DFT results

Calculations on BiInSe3 (space group #11) with PET-OMat-S (machine-learned potential) yield a bulk elastic modulus of 30 GPa. With vdW-DF-cx, we obtain for Cs2LiInF6 (space group #164) a volume of 18 Å^3/atom. With hybrid DFT (HSE06), we obtain for Cd2SnSiAs4 (space group #121) a bulk elastic modulus of 61 GPa. Calculations on Mn2C (space group Pnnm) with rMS-RPBEl yield a magnetization M of 1.7 Bohr magnetons per atom.